DFT results

We ran RPBE on r2SCAN geometries on the recoil ejection of H3O from the surface of α-quartz SiO2(0001) with 9.7 geminal silanols per nm², then modified (added HCl: 4.2 per nm²) (kick along the outward normal to the group H3O as a whole, which has no covalent bonds to the surface and whose O is outermost, 1.44 nm² cell at 0 K) (remark: not checked against measurements; it's an ion on the surface but leaves neutral, so this includes moving an electron) and found that its rigid separation energy of neutral H$_{3}$O from the surface (no atoms relaxed) is 5.77 eV.

When an O atom (bonded to 4 In at 2.11 to 2.37 Å) (the higher in coupling of 2 such) in a-In$_{2}$O$_{3}$ (defect-free, quenched sample 1) is calculated with HSE06 on r2SCAN geometries (remark: such values missed their lab check; a learned potential made the glass), the NQCC C_Q for ¹⁷O is 1.61 MHz.

We ran RPBE on rescaled r2SCAN geometries on an isolated 1.1 nm thick (111) slab of cubic Rh (Fm$\bar{3}$m) (5 atomic layers, with 8 Cl atoms/nm² adsorbed in an ordered layer on the top face) (remark: not checked against measurements; the adsorbed atoms are so close that they probably repel and overlap) and found that its surface binding energy per adsorbed Cl atom with respect to ½ Cl$_{2}$ (negative if favourable, not ZPE-corrected) is -0.87 eV.

We ran LAK on r2SCAN geometries on a Ga atom (neighbours O at 1.81, 1.82 and 1.91 Å; nearest metal In at 3.10 Å; 1.69 Å from the defect) with the most spin in its sphere at an O vacancy (charge +1; the missing O was bonded to 2 In and 1 Ga; nearest metals Ga at 1.7 Å, In at 2.0 Å, In at 2.3 Å, Ga at 3.3 Å and Zn at 3.8 Å) in amorphous InGaZnO4 of low density (4.75 g/cm³) (remark: a learned potential made the glass; this form is never the stable one in HSE06) and found that its s-orbital spin population in the atom's PAW sphere is 0.047 electrons, its p spin population ρ$_{p}$ inside the atom's PAW sphere is 0.055 electrons and its d-orbital spin population in the atom's PAW sphere is 0.010 electrons.